The reaction O(surface) + F2(g) → 2 F(surface) + 1/2 O2(g) on initially bare anatase TiO2(101), after replacing 3.4 O per nm² by 2 F each (1.16 nm² cell) was studied in RPBE//r2SCAN+rVV10 (remark: not checked against measurements), where its mean differential reaction energy over the range from zero to this coverage equals -4.09 eV.
the gas-phase dissociative electron attachment e⁻ + Mo(allyl)2 → Mo(allyl)⁻ + allyl was studied in ωB97M-V//ωB97X-D3(BJ) (remark: not checked against measurements; a ground state's spin is unsure), where its thermodynamic threshold energy at 0 K equals 2.59 eV.
the reaction MoCl2Br3⁺(g) → MoCl2Br2(g) + Br⁺(g) was studied in ωB97M-V//ωB97X-D3(BJ) (remark: not checked against measurements; a ground state's spin is unsure), where its dissociation energy (T = 0 K) equals 3.45 eV.
Within r²SCAN, a vacant oxygen site (Va_O) in ordered Hf0.5Zr0.5O2 (space group Pc) (on the O sublattice with 2 Hf and 1 Zr neighbours, average bond length 2.11 Å, total magnetization 0 μB for q = +2 and 1 μB for q = +1) (remark: such barriers missed their lab check, and real ones can be far lower) is found to have an activation barrier for capture of an electron at charge +2, Marcus model of 0.04 eV.
the gas-phase dissociative ionization e⁻ + BFCl2 → BFCl⁺ + Cl + 2 e⁻ was studied in PBE0-D3(BJ)//ωB97X-D3(BJ) (remark: not checked against measurements), where its thermodynamic threshold energy at 0 K equals 13.07 eV.
Within RPBE//rev-vdW-DF2, dissociation of adsorbed cyclo[C(CHCH2)CHCHCHCHCH] into cyclo[C(CHCH)CHCHCHCHCH]* and H* on Mo(110) is found to have an intrinsic activation energy of the surface step, from the adsorbed reactant of 0.66 eV and a TS energy vs. gas-phase reactant of -1.22 eV.
Within RPBE on rescaled r2SCAN geometries, a freestanding 2.36-nm-thick (111)-oriented thin film of Al3Sc (scandium trialuminide) (space group Pm-3m) (10 atomic layers thick, [1-21] transport direction, T = 300 K) (remark: not checked against measurements) is found to have a width-normalized ballistic conductance of 12.1 G₀/nm, a ballistic conductance per unit cross-sectional area of 0.391 ×10¹⁵ S/m², a ballistic conductance per unit area normalised by its bulk value of 0.703 and a relative conductivity σ/σ_bulk (constant-τ approximation, same τ for both) of 0.446.
Cl_O in amorphous Ga-Zn oxide (Ga:Zn = 1:2) (where the host O had one 1.92 Å bond to Ga and three bonds to Zn of 1.96, 1.99 and 2.09 Å) was studied in HSE06 (relaxed in HSE06) (remark: a learned potential made the glass; not checked against measurements; one site in one model; includes a lasting rearrangement of the glass), where its (+/-) defect level below the bottom of the conduction band equals -0.50 eV.
SiH4 adsorbed on the clean m-ZrO2(-111) surface (not dissociated, surface concentration 0.75E14 cm-2) was studied in RPA@PBEsol//r2SCAN+rVV10 (remark: not checked against measurements; at best metastable, as a reacted form is lower in r2SCAN+rVV10), where its E_slab+ads − E_slab − E_ads,free equals -0.44 eV.
CH3NCH2* → CH3NCH* + H* on Al/Rh-terminated RhAl(110) was studied in harmonic transition-state theory on optB88-vdW//rev-vdW-DF2 (remark: the same calculation in rev-vdW-DF2 missed its lab check on barriers), where its log10 of the forward rate coefficient in s⁻¹ at 200 °C equals 10.6, its log10 of the forward rate coefficient in s⁻¹ at 300 °C equals 11.0, its log10 of the forward rate coefficient in s⁻¹ at 400 °C equals 11.4, its log10 of the reverse rate constant in s⁻¹ at 300 °C, per site at unit coverages equals 7.3 and its log10 of the reactive sticking probability at 300 °C equals 0.0.
free-standing hexagonal BN monolayer with one B atom replaced by In was studied in r2SCAN+rVV10+SOC (remark: the electrons may not be bound; such values missed their lab check), where its (-/2-) defect level above the top of the valence band equals 5.65 eV and its vacuum-referenced (-1/-2) charge transition level equals -0.39 eV.
Within r2SCAN+rVV10 on rev-vdW-DF2 geometries, an ordered monolayer of the phosphonic acid C12H27O3P (R-PO(OH)2 → RPO3H* + ½ H2, R = dodecyl) on clean W(110) (grafting density 4.04 molecules/nm², 2 per simulation cell) (remark: this kind of calculation missed its lab check; such changes were mostly too negative) is found to have a work-function modification Δϕ due to the coating of -2.99 eV.
the gas-phase ion-pair formation e⁻ + GaH3(NMe3) → GaH3⁻ + NMe3⁺ + e⁻ was studied in CCSD(T)//ωB97X-D3(BJ) (remark: not checked against measurements), where its thermodynamic threshold energy at 0 K equals 8.68 eV.
the isolated neutral H–Li diatomic system (lowest electronic state found, relative to the separated-atom limit) was studied in scalar-relativistic PBE0 (remark: not checked against measurements), where its interaction energy at a separation of 0.05 Å equals 691.8 eV, its interaction energy at a separation of 0.07 Å equals 451.5 eV, its interaction energy at a separation of 0.1 Å equals 277.0 eV, its interaction energy at a separation of 0.125 Å equals 199.6 eV, its interaction energy at a separation of 0.15 Å equals 150.7 eV and its interaction energy at a separation of 0.2 Å equals 94.66 eV.
An O atom (bonded to C and Pd; one of 4 alike) of gaseous bis(hexafluoroacetylacetonato)palladium (Pd(hfac)2) (molecule in vacuo) was studied in r2SCAN ΔSCF on r2SCAN+rVV10 geometries (remark: its lab check passed, but lacked some of these elements), where its O 1s binding energy (referenced to the vacuum level, calibrated to one measured line) equals 538.97 eV, its XPS chemical shift of O 1s vs. O bonded to 2 H in H2O(g) equals -0.93 eV, its O 1s BE shift, initial-state part (reference: O bonded to 2 H in gas-phase H2O) equals 2.09 eV and its screening term in ΔEB(O 1s) relative to O bound to 2 H in H2O(g) equals -3.02 eV.
the loss of one H atom from adsorbed CH3N(C)CH2 to the Rh(111) surface, leaving CH3N(C)CH* and H* was studied in rev-vdW-DF2 (remark: this method missed its lab check), where its intrinsic activation energy of the surface step, from the adsorbed reactant equals 0.79 eV.
Within RPBE, a 6-atom Pd cluster on Co(0001) (lowest heaped or upright form) is found to have a minimum Pd–Pd distance within the cluster of 2.72 Å, a distance to the nearest surface Co atom of 2.52 Å, a cluster charge by Bader (QTAIM) partitioning of -0.95 e, a net spin magnetization of the cluster by Hirshfeld partitioning of 1.6 Bohr magnetons and a metal–support adhesion energy of the whole cluster, with the free cluster held in its adsorbed shape (positive if bound) of 9.05 eV.
Within r2SCAN+rVV10, the reaction N-H* + HfCp(NMe2)3 → N-Hf(C5H5)(NMe2)2* + HNMe2 (HfCp(NMe2)3 = (cyclopentadienyl)tris(dimethylamido)hafnium) at a full inhibitor layer of acetic acid (bound by AcOH + NH2* → C2H3O2* + NH3; 4.3 per nm²) on a-Si3N4 slab terminated by NH2 (4.3 nm⁻²) and NH (4.3 nm⁻²) (surface cell area 1.16 nm²) (remark: not checked against measurements; from a constrained structure, not a true saddle; its edge-sharing tetrahedra may be unusually reactive; one patch of a glass that a learned potential made; the slab has a lower form) is found to have a transition-state level, with the zero of energy at the separated reactants of 1.17 eV, an activation barrier relative to the adsorbed state of 2.05 eV and a change in transition-state energy on inhibition, inhibited minus uninhibited, most favourable site on each surface of 1.66 eV.
Within PBEsol (partly with r2SCAN force constants) + T-matrix and Boltzmann transport, K on Si's site in 3C-SiC (space group F-43m) (charge +1, 2 unpaired electrons, no free-carrier scattering, 1e20 defects/cm³) (remark: the same calculation in r2SCAN missed its lab check on dopants that give free carriers; leaves out scattering by the defect's spin or reorientation; may not be converged in the phonon mesh) is found to have a κL (300 K, defect mass perturbation only) of 416 W/m·K.
Within transition-state theory on r2SCAN+rVV10, the reaction [CH3O3S]* + HfCl4 → Cl* + [CH3O3S]HfCl3 at a full inhibitor layer of methanesulfonic acid (bound by MeSO3H + OH* → CH3SO3* + H2O; 3.4 per nm²) on amorphous SiO2 with 4.1 OH/nm² (surface cell area 1.45 nm², p = 10 Pa) (remark: not checked against measurements; one patch of a glass that a learned potential made; the slab has a lower form; with estimated vibrations) is found to have a log10(k_des/s⁻¹) of the gaseous product at 250 °C of 8.6 and a decadic logarithm of the reaction probability per incident molecule at 250 °C of -6.5.
Within r2SCAN+rVV10, HfCl4 on GaN(0001) terminated by a 3:1 mix of NH2 and NH3 on the top Ga atoms (not dissociated, surface concentration 0.95E14 cm-2) (remark: the slab has an unscreened polarization field) is found to have a shortest bond length between an Hf atom of the adsorbate and an N atom of the surface of 2.29 Å, a d_min(H···Cl) for N-H···Cl hydrogen bonds donated by the surface of 2.21 Å and a largest change in Hf-Cl bond length on adsorption of 0.214 Å.
Within scalar-relativistic PBE0, the isolated neutral Ne–I diatomic system (lowest electronic state found, relative to the separated-atom limit) (remark: not checked against measurements) is found to have an interaction energy at a separation of 1.8 Å of 4.257 eV, an interaction energy at a separation of 2 Å of 2.137 eV, an interaction energy at a separation of 2.2 Å of 1.055 eV, an interaction energy at a separation of 2.4 Å of 0.510 eV, an interaction energy at a separation of 2.6 Å of 0.239 eV and an interaction energy at a separation of 2.8 Å of 0.106 eV.
A Cl atom (bonded to 3 In of the surface) of reacted MoO2Cl2 (split into ClMoO2 (on In and O) and Cl (on In)) on bare (111) slab of bixbyite-phase In2O3 (at a coverage of 0.56/nm²) was studied in r2SCAN+rVV10 (remark: other products may be lower), where its closest Cl–In contact distance to the surface equals 2.59 Å, its distance from Cl to the farthest surface In atom bonded to it equals 2.81 Å and its vertical distance above the highest heavy atom of the adsorbate-free surface equals 0.7 Å.
Within r2SCAN ΔSCF, a Ga atom (with a share of the trapped electrons; neighbours O at 1.93, 1.93 and 1.94 Å; nearest metal Ga at 2.46 Å; 1.14 Å from the defect) at an O vacancy (charge 0; the missing O was bonded to 3 Ga; nearest metals Ga at 1.1 Å, Ga at 1.7 Å, Ga at 2.6 Å, Ga at 3.1 Å and Ga at 3.5 Å) in amorphous form of Ga2O3 (remark: not checked against measurements; a learned potential made the glass) is found to have a XPS chemical shift ΔEb of the Ga 2p level relative to its mean in the defect-free film of 0.03 eV.